[PBEsol on HSE06 geometries] quartz (silicon(IV) oxide) [P3_221], Al–Cu defect pair (Al_Si–Cu_i), charge +1, spin 1/2, about C1 symmetry, nucleus: O with 1 Si at 1.64 Å, 1 Al at 1.81 Å and 1 Cu at 1.86 Å, 1.86 Å from the atom with the most spin: isotropic ¹⁷O hyperfine constant A_iso = -23.2 MHz, anisotropic ¹⁷O hyperfine coupling constant b (A∥ = a + 2b) = -18.4 MHz, e²qQ/h for ¹⁷O = 4.97 MHz, spin-up minus spin-down electron count in the atom's Voronoi cell = 0.107 electrons
[PBEsol on HSE06 geometries] m-hafnium(IV) oxide, La–vacancy defect pair (La_Hf–V_O), charge +2, spin 1/2, on the O site with 3 Hf at a mean 2.08 Å, about C1 symmetry, nucleus: O with 2 Hf at 1.98 to 2.17 Å and 1 La at 2.40 Å, 2.39 Å from the atom with the most spin: isotropic ¹⁷O hyperfine constant A_iso = -25.4 MHz, anisotropic ¹⁷O hyperfine coupling constant b (A∥ = a + 2b) = -38.0 MHz, e²qQ/h for ¹⁷O = -3.87 MHz, spin-up minus spin-down electron count in the atom's Voronoi cell = 0.249 electrons